Crystal, Space group, System, Method, Remark, Result
B6NP5, Pmm2, -, PBEsol, -, Vickers hardness (empirical estimate) 22.38 GPa; longitudinal speed of sound in a polycrystal 11.15 km/s; transverse speed of sound in a polycrystal 6.955 km/s; elastic Debye temperature 1040 K
CdZnTe₂, R3m, -3% equibiaxial strain in (0001), r²SCAN, -, volume 30.3 Å³ per atom
Ni6Al5Ge, Cmmm, -, PET-OMat-S (machine-learned potential), -, volume 12.1 Å³ per atom
GeSiO4, Fdd2, "+3% uniaxial strain along [001], other dimensions held", GLLB-SC, -, hole mass (harmonic mean over directions) 2.751 m_e
BiSbSe₄, C2/m, -, LDA, -, calculated band gap 0.00 eV
NiAs-type zirconium monotelluride, -, -, LDA, doubtful: it includes the strain energy of another functional's geometry, energy relative to the I41md structure 41.18 meV/atom
Co₂IrPd, P2₁/m, -, r²SCAN, -, volume 13.0 Å³ per atom
CrZr₂NbN₄, I4̄m2, NM calculation, PBEsol, -, volume 10.6 Å³ per atom
FePd₃Ni₄, I4/mmm, -, PBEsol+DMFT, -, largest lasting moment of a d shell in the paramagnet 2.772 μB; largest instantaneous moment of a d shell 2.921 μB
NiCdF₆, R3̄, -, PBEsol, -, volume 12.3 Å³ per atom
Sc₂Pd₄ZnIn, R3̄m, +1.5% equibiaxial strain in (112̄0), r²SCAN, -, strain normal to the (11-20) plane -1.491 %
WPt7, Fm-3m, -, EAM (force field), -, longitudinal speed of sound in a polycrystal 3.850 km/s; transverse speed of sound in a polycrystal 1.550 km/s; elastic Debye temperature 210.3 K
lithium trisilicate, Pbcm, -, HSE06, -, mean electron mass 0.55 electron masses
Sc₅FeAg₄, P4/mmm, -, MS-B86bl, -, calculated band gap 0.00 eV
V2Ni7, C2/m, on the lattice of Ta2Ni7, r²SCAN, -, density of states within about 0.2 eV of the Fermi level 1.045 states/eV per atom
MgAg₂MoSe₄, I4̄, -, HSE12s, not the ground state, calculated band gap 1.53 eV
CoPtPdNi, P2/m, -, MACE-MPA-0 (machine-learned potential), -, shear modulus (Hill average) 87.15 GPa; Young's modulus (Hill average) 228.4 GPa; Poisson's ratio (Hill average) 0.311; longitudinal speed of sound in a polycrystal 4.977 km/s; transverse speed of sound in a polycrystal 2.609 km/s; elastic Debye temperature 364.1 K
LaScAl₂O₆, P4/mmm, [100]–[001] shear strain: +0.75%, AM05, -, mean electron mass 0.71 electron masses
BaCu₄As₂, R3̄m, -0.8% equibiaxial strain in (0001), PBEsol, -, "density of states within about 0.2 eV of the Fermi level 0.304 states/eV per atom; energy relative to the unstrained cell 1.528 meV/atom; mean in-plane stress, positive in tension -1.618 GPa"
Nb₄Te₇Se, Cm, -, r2SCAN+rVV10, -, mean distance from the Nb site to its 6 nearest neighbours 2.780 Å
Hf₃FeRh₂, P4/mmm, -, optB86b-vdW, -, energy of formation -0.70 eV per atom
Ir₂Al₃, I4/mmm, using the Co₂Al₃ cell parameters, r²SCAN, -, calculated band gap 0.00 eV
NaMnSi2O6, C2/c, spins ferromagnetic, PBEsol, -, largest spin moment on one atom 3.604 μB
Sn₄Pb₂STe₅, P3m1, uniaxial [112̄0] strain of -1.5%, r²SCAN, -, volume 32.2 Å³ per atom